Q: What does GGA-PBEsol give for trigonal TiW<sub>2</sub> (P-3m1)?
A: The N(E) within ~0.2 eV of E<sub>F</sub> is 1.045 states/eV per atom and the Fermi-surface average of v<sub>F</sub> is 3.773 10⁵ m/s.

Q: What does r²SCAN+rVV10 give for bismuth substituting for tellurium (next to 3 Mo) in trigonal TaMoS<sub>2</sub>Te<sub>2</sub> (P3m1) (x_Bi = 12.5%) (remark: doubtful)?
A: The N(E) within ~0.4 eV of E<sub>F</sub> is 0.510 states/eV per atom.